transition-state theory on ωB97M(2)//PBE0-D3(BJ) predicts that the gas-phase reaction BiH2Et → BiH + C2H6 (remark: not checked against measurements; a structure keeps a stray imaginary mode; the products need a change of spin) has a decadic logarithm of k∞ in s⁻¹ at a temperature of 200 °C of -2.9, a decadic logarithm of k∞ in s⁻¹ at a temperature of 300 °C of -0.1 and a decadic logarithm of k∞ in s⁻¹ at a temperature of 400 °C of 2.0. transition-state theory on PBE0-D3(BJ) gives the gas-phase reaction AlH2(nPr) → AlH3 + propene (remark: not checked against measurements; the saddle lies below the separated products) a decadic logarithm of k∞ in s⁻¹ at a temperature of 200 °C of 1.3, a decadic logarithm of k∞ in s⁻¹ at a temperature of 300 °C of 3.3 and a decadic logarithm of k∞ in s⁻¹ at a temperature of 400 °C of 4.8. transition-state theory on r2SCAN-D4//PBE0-D3(BJ) predicts that the gas-phase reaction GeH3(OH) → GeH2 + H2O (remark: not checked against measurements) has a decadic logarithm of k∞ in s⁻¹ at a temperature of 200 °C of -11.5, a decadic logarithm of k∞ in s⁻¹ at a temperature of 300 °C of -7.1 and a decadic logarithm of k∞ in s⁻¹ at a temperature of 400 °C of -4.0. transition-state theory on ωB97M(2)//PBE0-D3(BJ) predicts that the gas-phase reaction SiF3(NEtMe) → SiHF3 + MeN=CHMe (remark: not checked against measurements) has a decadic logarithm of k∞ in s⁻¹ at a temperature of 200 °C of -20.2, a decadic logarithm of k∞ in s⁻¹ at a temperature of 300 °C of -14.4 and a decadic logarithm of k∞ in s⁻¹ at a temperature of 400 °C of -10.3. transition-state theory on PBE0-D3(BJ) predicts that the gas-phase reaction TeEt2 → TeHEt + C2H4 (remark: not checked against measurements) has a decadic logarithm of k∞ in s⁻¹ at a temperature of 200 °C of -12.1, a decadic logarithm of k∞ in s⁻¹ at a temperature of 300 °C of -7.5 and a decadic logarithm of k∞ in s⁻¹ at a temperature of 400 °C of -4.3. transition-state theory on PBE0-D3(BJ) gives the gas-phase reaction SiH3(NHiPr) → SiH4 + HN=CMe2 (remark: not checked against measurements) a decadic logarithm of k∞ in s⁻¹ at a temperature of 200 °C of -19.4, a decadic logarithm of k∞ in s⁻¹ at a temperature of 300 °C of -13.8 and a decadic logarithm of k∞ in s⁻¹ at a temperature of 400 °C of -9.8. transition-state theory on CCSD(T)//PBE0-D3(BJ) gives the gas-phase reaction Ti(iPr)(OMe)3 → TiH(OMe)3 + propene (remark: not checked against measurements) a decadic logarithm of k∞ in s⁻¹ at a temperature of 200 °C of -4.1, a decadic logarithm of k∞ in s⁻¹ at a temperature of 300 °C of -1.1 and a decadic logarithm of k∞ in s⁻¹ at a temperature of 400 °C of 1.0. transition-state theory on ωB97M-V//PBE0-D3(BJ) gives the gas-phase reaction SiH3(SH) → SiH2 + H2S (remark: not checked against measurements; the saddle lies below the separated products) a decadic logarithm of k∞ in s⁻¹ at a temperature of 200 °C of -15.6, a decadic logarithm of k∞ in s⁻¹ at a temperature of 300 °C of -10.4 and a decadic logarithm of k∞ in s⁻¹ at a temperature of 400 °C of -6.8. transition-state theory on ωB97M-V//PBE0-D3(BJ) gives the gas-phase reaction InMe2(nPr) → InHMe2 + propene (remark: not checked against measurements) a decadic logarithm of k∞ in s⁻¹ at a temperature of 200 °C of -3.6, a decadic logarithm of k∞ in s⁻¹ at a temperature of 300 °C of -0.7 and a decadic logarithm of k∞ in s⁻¹ at a temperature of 400 °C of 1.3. transition-state theory on PBE0-D3(BJ) gives the gas-phase reaction V(NEt2)4 → V(NHEt)(NEt2)3 + C2H4 (remark: not checked against measurements) a decadic logarithm of k∞ in s⁻¹ at a temperature of 200 °C of -15.7, a decadic logarithm of k∞ in s⁻¹ at a temperature of 300 °C of -10.6 and a decadic logarithm of k∞ in s⁻¹ at a temperature of 400 °C of -7.1. transition-state theory on CCSD(T)//ωB97M-V gives the gas-phase reaction InCl2(NEtMe) → InCl2(NHMe) + C2H4 (remark: not checked against measurements) a decadic logarithm of k∞ in s⁻¹ at a temperature of 200 °C of -16.4, a decadic logarithm of k∞ in s⁻¹ at a temperature of 300 °C of -11.2 and a decadic logarithm of k∞ in s⁻¹ at a temperature of 400 °C of -7.5. transition-state theory on ωB97M-V//PBE0-D3(BJ) predicts that the gas-phase reaction Pb(NMe2)4 → PbH(NMe2)3 + MeN=CH2 (remark: not checked against measurements; spin-contaminated) has a decadic logarithm of k∞ in s⁻¹ at a temperature of 200 °C of -3.1, a decadic logarithm of k∞ in s⁻¹ at a temperature of 300 °C of 0.0 and a decadic logarithm of k∞ in s⁻¹ at a temperature of 400 °C of 2.3.